With HSE06, we obtain for an As vacancy near the Al2O3/cation-terminated In0.5Ga0.5As(001) interface (site bound to 2 Ga and 2 In in In0.5Ga0.5As, 4.8 Å from interface 2, where its lower cation-terminated (001) face meets Al2O3) (remark: one site in one model; this method missed its lab check) a Fermi-contact term A_iso for In-115, atom of highest spin density, q = 0 of 4608.0 MHz.
Calculations on V_O near the a-Al2O3/a-InGaZn4O7 interface (layer: amorphous InGaZn4O7, distance from interface 2: 0.2 Å, bonded atoms: 1 Al + 1 In + 1 Zn) with HSE06 (remark: one site in one model; this method missed its lab check) yield a Fermi-contact term A_iso for In-115, atom of highest spin density, q = +1 of 3659.6 MHz.